According to HISS, rhombohedral KNaNb$_{2}$O$_{6}$ (sodium potassium niobate) (space group R3m) (remark: doubtful: it includes the strain energy of another functional's geometry) has an alloy formation enthalpy from the R3m parent compounds KNbO$_{3}$ and NaNbO$_{3}$ of 3.103 meV atom⁻¹.